First-principles data

formula  space group  theory  result
Y₂Ru₅ZnB₂  P4/mbm  DFT-r2SCAN  interband contribution to ε2 at 3 eV 13; interband contribution to ε2 at 5 eV 10
MgZrTi2C  P4/mmm  DFT-r2SCAN  interband contribution to ε2 at 3 eV 14; interband contribution to ε2 at 5 eV 7.7
Ca2Cu4AuAs3  P-4m2  DFT-r2SCAN  interband contribution to ε2 at 0.5 eV 35; interband contribution to ε2 at 0.75 eV 21; interband contribution to ε2 at 1 eV 16; interband contribution to ε2 at 1.25 eV 19; interband contribution to ε2 at 1.5 eV 18; interband contribution to ε2 at 2 eV 14
Y₂Rh₃ZnGa₄  P4̄m2  DFT-r2SCAN  interband contribution to ε2 at 3 eV 9.4; interband contribution to ε2 at 5 eV 6.9
Fe₅Rh₂Pt  I4/mmm  DFT-r2SCAN  interband contribution to ε2 at 0.5 eV 57; interband contribution to ε2 at 0.75 eV 56; interband contribution to ε2 at 1 eV 39; interband contribution to ε2 at 1.25 eV 28; interband contribution to ε2 at 1.5 eV 23; interband contribution to ε2 at 2 eV 20
RbCd₄As₃  R3̄m  r2SCAN+rVV10  interband contribution to ε2 at 0.5 eV 1.4; interband contribution to ε2 at 0.75 eV 1.9; interband contribution to ε2 at 1 eV 3.0; interband contribution to ε2 at 1.25 eV 4.6; interband contribution to ε2 at 1.5 eV 7.9; interband contribution to ε2 at 2 eV 7.9
Hg₃Tl₄S₂  C2/m  r2SCAN+rVV10  interband contribution to ε2 at 0.5 eV 1.1; interband contribution to ε2 at 0.75 eV 1.7; interband contribution to ε2 at 1 eV 5.5; interband contribution to ε2 at 1.25 eV 8.9; interband contribution to ε2 at 1.5 eV 14; interband contribution to ε2 at 2 eV 17
Zr2BiS  R3m  DFT-r2SCAN  interband contribution to ε2 at 0.5 eV 34; interband contribution to ε2 at 0.75 eV 23; interband contribution to ε2 at 1 eV 28; interband contribution to ε2 at 1.25 eV 29; interband contribution to ε2 at 1.5 eV 29; interband contribution to ε2 at 2 eV 23
CaLa₂Ni  Cmcm  DFT-r2SCAN  interband contribution to ε2 at 0.5 eV 55; interband contribution to ε2 at 0.75 eV 38; interband contribution to ε2 at 1 eV 30; interband contribution to ε2 at 1.25 eV 26; interband contribution to ε2 at 1.5 eV 26; interband contribution to ε2 at 2 eV 19
CrIr₂Pd  R3̄m  DFT-r2SCAN  interband contribution to ε2 at 0.5 eV 151; interband contribution to ε2 at 0.75 eV 82; interband contribution to ε2 at 1 eV 47; interband contribution to ε2 at 1.25 eV 44; interband contribution to ε2 at 1.5 eV 45; interband contribution to ε2 at 2 eV 32
LaCo2As2  I4/mmm  DFT-r2SCAN  interband contribution to ε2 at 0.5 eV 33; interband contribution to ε2 at 0.75 eV 33; interband contribution to ε2 at 1 eV 24; interband contribution to ε2 at 1.25 eV 18; interband contribution to ε2 at 1.5 eV 16; interband contribution to ε2 at 2 eV 13
Ca3IrAl3Ge2  P-62m  DFT-r2SCAN  interband contribution to ε2 at 3 eV 12; interband contribution to ε2 at 5 eV 7.2
VMnIrZn  F4̄3m  DFT-r2SCAN  interband contribution to ε2 at 3 eV 20; interband contribution to ε2 at 5 eV 8.5
Mg₂NiIn  P6₃/mmc  DFT-r2SCAN  interband contribution to ε2 at 0.5 eV 46; interband contribution to ε2 at 0.75 eV 18; interband contribution to ε2 at 1 eV 12; interband contribution to ε2 at 1.25 eV 16; interband contribution to ε2 at 1.5 eV 31; interband contribution to ε2 at 2 eV 19
ErCu₄Al₈  I4/mmm  DFT-r2SCAN  interband contribution to ε2 at 3 eV 22; interband contribution to ε2 at 5 eV 6.4
Zr₂Nb  P4/nmm  DFT-r2SCAN  interband contribution to ε2 at 0.5 eV 109; interband contribution to ε2 at 0.75 eV 63; interband contribution to ε2 at 1 eV 44; interband contribution to ε2 at 1.25 eV 28; interband contribution to ε2 at 1.5 eV 22; interband contribution to ε2 at 2 eV 16
Zr₄C₂SbSe  P6̄m2  DFT-r2SCAN  interband contribution to ε2 at 3 eV 10; interband contribution to ε2 at 5 eV 11
CaHfIr₂  P4/mmm  DFT-r2SCAN  interband contribution to ε2 at 0.5 eV 44; interband contribution to ε2 at 0.75 eV 44; interband contribution to ε2 at 1 eV 47; interband contribution to ε2 at 1.25 eV 32; interband contribution to ε2 at 1.5 eV 18; interband contribution to ε2 at 2 eV 12
CaPd₄Ga₈  I4/mmm  DFT-r2SCAN  interband contribution to ε2 at 3 eV 11; interband contribution to ε2 at 5 eV 7.9
La₆Os₂PtBr₃  C2/m  r2SCAN+rVV10  interband contribution to ε2 at 3 eV 12; interband contribution to ε2 at 5 eV 7.1
Mg₄Pd₂Ag  R3̄m  DFT-r2SCAN  interband contribution to ε2 at 3 eV 6.9; interband contribution to ε2 at 5 eV 3.2
Ca₂RhN₂  I4/mmm  DFT-r2SCAN  interband contribution to ε2 at 3 eV 8.5; interband contribution to ε2 at 5 eV 2.7
Nb₂NiS₆  C2/m  r2SCAN+rVV10  interband contribution to ε2 at 0.5 eV 2.6; interband contribution to ε2 at 0.75 eV 4.9; interband contribution to ε2 at 1 eV 3.5; interband contribution to ε2 at 1.25 eV 6.3; interband contribution to ε2 at 1.5 eV 4.5; interband contribution to ε2 at 2 eV 7.8
Y6SbAs3P2  C2/m  DFT-r2SCAN  interband contribution to ε2 at 3 eV 9.6; interband contribution to ε2 at 5 eV 9.1
Ta₅Rh  C2/m  DFT-r2SCAN  interband contribution to ε2 at 0.5 eV 76; interband contribution to ε2 at 0.75 eV 53; interband contribution to ε2 at 1 eV 46; interband contribution to ε2 at 1.25 eV 44; interband contribution to ε2 at 1.5 eV 38; interband contribution to ε2 at 2 eV 29
Ca₄PdAu  C2/c  DFT-r2SCAN  interband contribution to ε2 at 0.5 eV 75; interband contribution to ε2 at 0.75 eV 54; interband contribution to ε2 at 1 eV 28; interband contribution to ε2 at 1.25 eV 21; interband contribution to ε2 at 1.5 eV 15; interband contribution to ε2 at 2 eV 7.6
Sr₆PdAg₅  Cmmm  DFT-r2SCAN  interband contribution to ε2 at 3 eV 6.1; interband contribution to ε2 at 5 eV 3.3
Mg₈PtCu₂  C2/m  DFT-r2SCAN  interband contribution to ε2 at 0.5 eV 115; interband contribution to ε2 at 0.75 eV 57; interband contribution to ε2 at 1 eV 33; interband contribution to ε2 at 1.25 eV 23; interband contribution to ε2 at 1.5 eV 19; interband contribution to ε2 at 2 eV 18
CoNiZnGa  F4̄3m  DFT-r2SCAN  interband contribution to ε2 at 3 eV 8.0; interband contribution to ε2 at 5 eV 10
La₅RhZn₄  P4/mmm  DFT-r2SCAN  interband contribution to ε2 at 3 eV 8.8; interband contribution to ε2 at 5 eV 7.1
Mg₄Pd₅Sn₆  R3m  DFT-r2SCAN  interband contribution to ε2 at 3 eV 7.6; interband contribution to ε2 at 5 eV 5.8
Ca₃NiSn₄  Pmmn  DFT-r2SCAN  interband contribution to ε2 at 0.5 eV 63; interband contribution to ε2 at 0.75 eV 42; interband contribution to ε2 at 1 eV 29; interband contribution to ε2 at 1.25 eV 24; interband contribution to ε2 at 1.5 eV 20; interband contribution to ε2 at 2 eV 15